First-principles data

the product complex of the gas-phase ligand exchange GaF3 + GeH4 → GaHF2 + GeH3F, singlet
functional: ωB97X-D3(BJ)
S − ΣS(free reactants) at 298 K, 1 bar: -120.8 J/(mol K)
net Hirshfeld charge on the first reactant moiety: -0.27 e

the reaction Pt(CH3)2(Cp)* → Pt(CH3)(Cp)* + CH3* on Pt(111)
functional: r²SCAN+rVV10//rev-vdW-DF2
remark: the same calculation in rev-vdW-DF2 missed its lab check; an adsorbate's ring lies on the surface, and has nearly left its metal
reaction barrier measured from the adsorbed reactant: 0.58 eV

4H-SiC with SiO₂ films on its polar faces, Si dangling bond (backed by three C) with added SH (charge +1; spin moment 1 μB; 0.7 Å into the amorphous SiO2 from the interface at the Si face (0001) of 4H-SiC; nearest its centre are S at 0.8 Å, H at 1.3 Å and Si at 1.7 Å) in a stack
functional: PBEsol on HSE06 geometries
remark: atoms' shifts narrowly missed their lab check; one small model of the interface
initial-state shift in the 1s binding energy of one oxygen atom caused by the defect centered 2.9 Å away: 0.62 eV
initial-state shift in the 2p binding energy of one silicon atom caused by the defect centered 2.9 Å away: 0.55 eV
defect-induced Si 2p core-level binding energy shift (initial-state approximation, single atom at 3.0 Å from the defect centre, lower-valued of 2 groups there): 0.55 eV
defect-induced Si 2p core-level binding energy shift (initial-state approximation, single atom at 3.0 Å from the defect centre, higher-valued of 2 groups there): 0.71 eV
initial-state shift in the 1s binding energy of one carbon atom caused by the defect centered 3.2 Å away: 0.75 eV
initial-state shift in the 1s binding energy of one oxygen atom caused by the defect centered 3.2 Å away: 0.58 eV

ordered Hf₀.₅Zr₀.₅O₂ [Pc], hafnium-site silver (AgHf), polar orthorhombic phase, Hf and Zr in alternate (001) planes, charge 0, spin 1/2, about C1 symmetry, nucleus: O with 2 Hf at 2.10 to 2.14 Å, 1 Zr at 2.19 Å and 1 O at 2.20 Å, 2.2 Å from the atom with the most spin
functional: HSE06 hybrid DFT
N_p↑ − N_p↓ in the atom's PAW sphere: 0.300 electrons

I elimination from adsorbed SiBrI₂ to adsorbed SiBrI on Si-terminated ZrSi₂(021) (lattice axes c < a < b)
functional: r²SCAN+rVV10//rev-vdW-DF2
remark: the same calculation in rev-vdW-DF2 missed its lab check; no saddle, as the path falls straight to the products
maximum energy along the proposed reaction path, relative to the adsorbed reactant: 0.00 eV

zinc-blende CdTe [F-43m], Pb on Cd's site, net spin 0 μB at charge +2 and 1 μB at charge +1
functional: HSE06 hybrid DFT
remark: such values missed their lab check
PL band width W(0 K) for electron capture by the +2 state: 0.16 eV

clean Si₀.₅Ge₀.₅(100)-p(2×2) with buckled dimers, etch step PF3(g) → F (on 1 Si) + PF2 (on 1 Ge) (PF3 breaking its P-F bond), cell area 1.22 nm²
functional: r²SCAN+rVV10
remark: one random arrangement of the alloy
ΔE_ZPE, adsorbed reactant to TS: -0.05 eV
ΔE_ZPE of the transition state vs. separated reactants: 0.00 eV
ZPE correction to E_ads (before reaction): 0.05 eV
ZPE correction to the reaction energy (separated reactants → product): 0.01 eV

bare Cu2O(111), etch step CF4(g) → CF3 (near the surface, with no covalent bond to it) + F (on 1 Cu), with the surface's Cu-Cu and Cu-Cu formed (CF4 breaking its C-F bond), 1.24 nm² cell
functional: r²SCAN+rVV10
remark: the surface is metastable, as it has a lower form
dipole change Δμ per cell along the outward surface normal (adsorbed-product state minus starting surface): -0.35 e Å

hexagonal B2 Ti1 [P6/mmm], (101̄1) surface plane, AlB2-type structure, 16.3 Å slab, relaxed in the 1×1 cell, cut between atomic planes 1.36 Å apart, with B outermost on both sides, for the outermost B atom
functional: r2SCAN meta-GGA
outward displacement from the ideal bulk position: -0.08 Å
lateral displacement relative to the bulk-terminated position: 0.09 Å
Bader charge: -0.83 e
nearest-neighbour B-B distance: 1.704 Å

In-Ga-O in the amorphous phase (In:Ga at. ratio 1:5), Ga atom (bonded to 4 O at 1.83 to 1.86 Å), non-defective cell, melt-quench realization 5
functional: HSE06 on r²SCAN geometries
remark: such values missed their lab check; a learned potential made the glass
C_Q(⁷¹Ga): 11.8 MHz

monoclinic-phase (001) HfO₂ on top of a-SiO₂, added F atom (bonded to 1 Si at 1.57 Å; 1.5 Å into the amorphous SiO2 from the interface) at an O vacancy with added 2 F (charge 0; 0.1 Å into the amorphous SiO2 from the interface) in a stack
functional: HSE06 ΔSCF
remark: atoms' shifts narrowly missed their lab check; one small model of the interface; atoms move off their sites
core-level F 1s binding energy (from the valence band maximum of monoclinic HfO2, calibrated to one measured line): 683.26 eV

Li atom occupying an Ni site in amorphous Ni₅₀Zr₅₀, unweighted average over sites
functional: RPBE on r²SCAN geometries
remark: not checked against measurements; a learned potential made the glass; only 2 sites gave a value
substitutional energy with respect to bulk lithium and bulk nickel: 1.72 eV

Cr-substituted wurtzite GaN (8.33% cation-site substitution), stress-free, Ga₄₄Cr₄N₄₈ SQS supercell, one configuration
functional: r²SCAN+rVV10
mass density: 6.016 g/cm3

In-Ga-Zn oxide (amorphous, 2:1:2 metal atomic ratio), O atom (bonded to 1 In and 2 Ga; 4.00 Å from the defect) at interstitial H (charge -1; as H on metal; nearest metals Zn at 1.6 Å, Ga at 2.9 Å, In at 3.0 Å, Zn at 3.0 Å and In at 3.5 Å)
functional: LAK on r²SCAN geometries
remark: such values missed their lab check; a learned potential made the glass; usually not the lowest form at this charge
C_Q(¹⁷O): 4.59 MHz

rock salt MgO, fluorine–fluorine defect pair (FO–FO), charge +1, spin 1/2, about D2h symmetry, nucleus: Mg with 4 O at 2.02 to 2.09 Å, with the most spin, mean of 2 alike
functional: PBEsol on HSE06 geometries
remark: this charge is never the stable one
C_Q(²⁵Mg): -6.15 MHz
net spin within the atom's Voronoi cell: 0.108 electrons

m-HfO₂, titanium–magnesium defect pair (TiHf–MgHf), minimum-energy configuration at every charge state
functional: HSE06 hybrid DFT
remark: the pair may not be bound; the supercell may bias an open shell's anisotropy; not checked against measurements
(-2/-3) charge transition level above the VBM at -1.5% hydrostatic volume change: 4.447 eV
(-2/-3) charge transition level above the VBM at +1.5% hydrostatic volume change: 4.269 eV
ε(-2/-3) − E_VBM at -2% biaxial (001) strain: 4.614 eV
ε(-2/-3) − E_VBM at +2% biaxial (001) strain: 4.151 eV
Fermi level above E_V at which the stable charge state changes between -2 and -3, at -1% strain under uniaxial stress along [100]: 4.412 eV
Fermi level above E_V at which the stable charge state changes between -2 and -3, at +1% strain under uniaxial stress along [100]: 4.284 eV

cubic Sc₂O₃ [Ia3̄], hydrogen–vacancy defect pair (Hᵢ–V_Sc), charge 0, on the Sc site with 6 O at 2.08 to 2.16 Å, atom: O with 1 H at 0.98 Å and 3 Sc at 2.15 to 2.24 Å, 1.0 Å from the defect
functional: r²SCAN ΔSCF
remark: such values missed their lab check
O 1s core-level binding energy shift from the defect-free crystal: 1.52 eV
initial-state O 1s binding-energy shift with respect to the pristine crystal: 0.75 eV
final-state contribution to the O 1s core-level shift relative to the perfect crystal: 0.77 eV

4H-SiC [P63mc], C on Si's site next to vanadium (V, which isn't a vacancy) on Si's site, 4H polytype, charge -1, spin 1, on the quasi-cubic site of Si and the quasi-cubic site of Si, about C1 symmetry, nucleus: V with 4 C at 2.01 to 2.05 Å, part of the defect and with the most spin
functional: PBEsol on HSE06 geometries
remark: not checked against measurements
⁵¹V nuclear quadrupole coupling constant (NQCC): -2.48 MHz

the reaction Ru(cymene)(tmm)* → Ru(CH2C(CH)CH2)(cymene)* + H* on Ru(0001) precovered with 7.5 O per nm², 1.59 nm² cell, cymene: p-cymene, tmm: trimethylenemethane
functional: harmonic transition-state theory on optB88-vdW//rev-vdW-DF2
remark: the same calculation in rev-vdW-DF2 missed its lab check on clean surfaces' barriers; may be too fast, as any rise to the separated fragments isn't counted
log10 of the forward rate constant in s⁻¹ at 200 °C: 7.8
log10 of the forward rate constant in s⁻¹ at 300 °C: 8.7
log10 of the forward rate constant in s⁻¹ at 400 °C: 9.4

bare Ir(111), ordered monolayer of the carboxylic acid C12H22O2 (R-COOH → RCOO* + ½ H2, R = undec-10-enyl), 5.24 molecules per nm², 1 per cell
functional: r²SCAN+rVV10 on rev-vdW-DF2 geometries
remark: this kind of calculation missed its lab check; such changes were mostly too negative
ΔWF upon coating: -1.87 eV

isolated P adatom on single-layer WS₂
functional: transition-state theory on rev-vdW-DF2
remark: the same calculation in r2SCAN+rVV10 missed its lab check on barriers; the search for paths was incomplete; a saddle lies slightly off the traced path; assumes that the spin changes freely along the path; the prefactor is assumed, and may be tenfold off
k_hop per path along the easiest direction (T = 25 °C): 16000 s⁻¹
k_hop per path along the easiest direction (T = 100 °C): 1.1e+06 s⁻¹
k_hop per path along the easiest direction (T = 250 °C): 1.4e+08 s⁻¹
k_hop per path along the easiest direction (T = 400 °C): 2.2e+09 s⁻¹

SiMe3Cl adsorbed on fluorinated α-Al2O3(1-102), with 8.2 terminal F and 8.2 bridging F per nm², molecularly adsorbed at 0.82 per nm²
functional: HSE06-D3//r²SCAN+rVV10
remark: not checked against measurements; the surface is metastable, as it has a lower form; a bond of the surface opens
adsorption energy, negative when adsorption is favourable: -1.20 eV

reaction Mo(acac)3(g) + SiH4(g) → Mo(s) + SiH3OC(CH3)(CHC(CH3)(O))(g) + 8/5 CH2CCHCCH(g) + 2 CO2(g) + 43/10 H2(g), acac: acetylacetonate
functional: ωB97M-V with measured sublimation enthalpies
remark: this method missed its lab check
enthalpy of reaction at 298 K: 7.40 eV

In-Ga-O in the amorphous phase (In:Ga at. ratio 1:1), O atom (bonded to 1 In and 3 Ga at 1.97 to 2.28 Å), non-defective cell, melt-quench realization 6
functional: r2SCAN meta-GGA
remark: such values missed their lab check; a learned potential made the glass
C_Q(¹⁷O): 3.73 MHz
asymmetry parameter of the nuclear quadrupole interaction: 0.28

aqueous 1:1 reaction of [Mn(H₂O)₆]³⁺ with the HPO₄²⁻ anion yielding [Mn(H₂PO₄)(OH)(H₂O)₄]⁺ plus H₂O, ligand, in any protonation state: phosphate
functional: ωB97M-V/C-PCM//B3LYP-D4 with no outer waters
remark: the same calculation in ωB97M-V/SMD missed its lab check
common logarithm of the equilibrium binding constant at 25 °C: 53.7

an O vacancy with added N near the interface of amorphous HfO2 on amorphous InGaZn4O7, 2.7 Å into the amorphous InGaZn4O7 from interface 1
functional: HSE06 hybrid DFT
remark: one site in one model; the glass itself may hold the carrier; the defect moves or rebonds away from this site; includes a wider rearrangement of the stack; an unsure charge correction; its depth differs with its charge; this method missed its lab check
E_t − E_v (+4/0), a-InGaZn₄O₇: 2.20 eV
E_t − E_v (+4/-1), a-InGaZn₄O₇: 2.15 eV

bare Co(0001) slab, surface Co atom (bonded to 9 Co, and to N of the adsorbate; 0.2 Å above the adsorbate-free surface's top heavy atom) beside intact adsorbed NH3, surface concentration Γ = 1.19 nm⁻²
functional: r²SCAN on r²SCAN+rVV10 geometries
net Bader charge of the cobalt atom in the ground state: 0.15 e
final-state partial charge on Co from Bader analysis, including the charge of the core hole: 0.04 e
ground-state μ_spin(Co): 1.81 μB
local spin moment of Co in the presence of the core hole: 0.55 μB

initially bare Al(100), after adsorbing 6.3 Br per nm², reaction Br(g) → Br(surface), 1.27 nm² cell
functional: RPBE//r²SCAN+rVV10
remark: r2SCAN+rVV10 missed its lab check; a rebuilt layer, which a real surface needn't reach
mean ΔE_rxn from zero up to this coverage: -2.68 eV

A-La₂O₃, silicon–fluorine defect pair (SiLa–FO), charge +2, on the O site with 6 La at 2.73 Å, atom: O with 1 Si at 1.65 Å and 3 La at 2.65 to 2.85 Å, 1.7 Å from the defect
functional: HSE06 ΔSCF on r²SCAN geometries
remark: such values missed their lab check
O 1s BE shift referenced to the same crystallographic site in the pristine host: 1.32 eV
O 1s core-level shift with respect to the site-averaged pristine bulk value: 1.45 eV

amorphous InGaZnO₄ (a-InGaZnO₄), Zn atom (with a share of the trapped electrons; neighbours O at 1.97 and 2.03 Å; nearest metal Zn at 2.47 Å; 1.23 Å from the defect) at an O vacancy with one H 2.7 Å away (charge -1; as H on metal; the missing O was bonded to 1 In and 2 Zn; the metals nearest to the vacant site are Zn at 1.2 Å, Zn at 1.8 Å, In at 2.3 Å, Ga at 2.9 Å and Ga at 2.9 Å)
functional: r2SCAN meta-GGA
remark: a learned potential made the glass; metals trap two of the electrons, and in HSE06 such forms are almost never as stable as charge +1
additional s electron count in the atom's sphere compared with its defect-free value: 0.18

amorphous SiO₂ with 4.1 OH/nm², band of the wag of CH2 bonded to two C (mixed with the C-C stretch of CH bonded to two C and Ru; bend of CH bonded to two C and Ru; one mode per cell) at the reacting site before the step O-H* + O-Ru(EtCp)* → (O)2Ru* + EtCpH (earlier: Ru(EtCp)(dmpd) binds at O-H and loses dmpd as Hdmpd; dmpd = 2,4-dimethylpentadienyl), 1.5 nm² surface cell
functional: rev-vdW-DF2
remark: such values missed their lab check in r2SCAN+rVV10; one small patch, and a learned potential made the glass
harmonic wavenumber: 1299 1/cm

NH₃-mediated hydrolytic cleavage of the Si–Si bond of the silicon model cluster SiH(OH)₂-SiH₃ in water, 3 added explicit waters, c(etchant) = 1 mol/L, along the associative path
functional: LC-ωPBE-D3(BJ)/SMD//B3LYP-D4
remark: this method missed its lab check
Gibbs free energy of activation ΔG‡ at 25 °C for the greatest climb from the reactants or any previously reached minimum: 64.0 kJ mol⁻¹
log10 of the reaction rate per bond in 1/s from the Eyring equation at 25 °C with 1 M etchant: 1.6